Computed values

Calculations on a La$_{2}$Ni$_{2}$GeSi(11$\bar{2}$0) slab (P$\bar{6}$m2) (6.1 Å thick film) with HSE06 hybrid DFT (remark: doubtful: it includes the strain energy of another functional's geometry) yield a surface energy γ of 1.4 J m-2.
With MS-PBEl, we obtain for neutral antisite selenium on the germanium sublattice (site 5 of 5) in SnGe$_{5}$Se$_{3}$Te$_{3}$ (Cm) (36-atom supercell, referenced to the pure elements) (remark: doubtful: it includes the strain energy of another functional's geometry) an E$_{form}$ of 1.0 eV.